α-cristobalite SiO2(101) with 4.9 single silanols per nm², band of the O-H stretch of weakly hydrogen-bonded OH bonded to Si (the lower in wavenumber of 2 such; one mode per cell) at the reacting site before the step O-H* + SiH2I2 → O-SiH2I* + HI, 1.6 nm² cell | DFT-PBEsol | avg. bond length (stretching bonds): 0.984 angstrom